When the yttrium-vacancy pair (Y$_{Zr}$–V$_{O}$) in HfO$_4$Zr (space group Pc) (alloy with ordered site occupancies, energetically preferred defect structure taken separately for each charge) is calculated with HSE06 (remark: the supercell may bias an open shell's anisotropy; not checked against measurements), the ε(+1/0) − E$_{VBM}$ at ΔV/V = -1.5% (hydrostatic) is 3.865 eV, the ε(+1/0) − E$_{VBM}$ at ΔV/V = +1.5% (hydrostatic) is 3.906 eV, the Fermi level above E$_V$ at which the stable charge state changes between +1 and 0, with -2% biaxial strain in the (001) plane is 3.877 eV, the Fermi level above E$_V$ at which the stable charge state changes between +1 and 0, with +2% biaxial strain in the (001) plane is 3.901 eV, the CTL (+1/0) referenced to the valence band edge at -1% strain, uniaxial loading along [100] is 3.866 eV and the CTL (+1/0) referenced to the valence band edge at +1% strain, uniaxial loading along [100] is 3.904 eV.